First-principles data

Compound, Symmetry, Method, Remark, Highest zone-center phonon [cm⁻¹]
GaTi3C2 MAX phase, -, DFT (r2SCAN), without LO-TO splitting, 671
orthorhombic NaOH·H2O, Pbca, r2SCAN+rVV10, without LO-TO splitting, 3700
Ag2InGaTe4, I-4, r2SCAN+rVV10, without LO-TO splitting, 199
orthorhombic CuErBaS3, Cmcm, DFT (r2SCAN), without LO-TO splitting, 323
MnP2O7, P21, r2SCAN+U, without LO-TO splitting, 1234
orthorhombic Ga2Ca2O5, Ima2, DFT (r2SCAN), without LO-TO splitting, 754
orthorhombic Co3O5B, Pbam, r2SCAN+U, without LO-TO splitting, 1347
orthorhombic Cs2TeOF4, Cmcm, DFT (r2SCAN), without LO-TO splitting, 836
InZr2(PO4)3, R-3c, DFT (r2SCAN), without LO-TO splitting, 1213
monoclinic VCrF5, C2/c, r2SCAN+U, without LO-TO splitting, 610
tetragonal RuNb, -, DFT (r2SCAN), has imaginary modes; without LO-TO splitting, 147
La2Be2GeO7, P-421m, DFT (r2SCAN), without LO-TO splitting, 928
orthorhombic Al6Sr2O11, Pnnm, DFT (r2SCAN), without LO-TO splitting, 966
triclinic MnH10C8O12, P-1, r2SCAN+U+rVV10, has imaginary modes; without LO-TO splitting, 3500
Cs4Au2BiSb, Amm2, r2SCAN+rVV10, without LO-TO splitting, 168
orthorhombic AuLaBaTe3, Cmcm, r2SCAN+rVV10, has imaginary modes; without LO-TO splitting, 144
orthorhombic CaLaO4B, Pnma, DFT (r2SCAN), without LO-TO splitting, 1301
low-cristobalite aluminium orthophosphate, C2221, DFT (r2SCAN), without LO-TO splitting, 1227
B-Ta2O5, C2/c, DFT (r2SCAN), without LO-TO splitting, 958
monoclinic cobalt fluoroborate, C2/c, r2SCAN+U+rVV10, without LO-TO splitting, 1261
SmCrO3, Pnma, r2SCAN+U, without LO-TO splitting, 714
monoclinic K3NpO4(OH)2·2H2O, P21/c, DFT (r2SCAN), without LO-TO splitting, 3559
MoN2, P-6m2, DFT (r2SCAN), without LO-TO splitting, 1085
trigonal HfGa5Y3O14, P321, DFT (r2SCAN), has imaginary modes; without LO-TO splitting, 754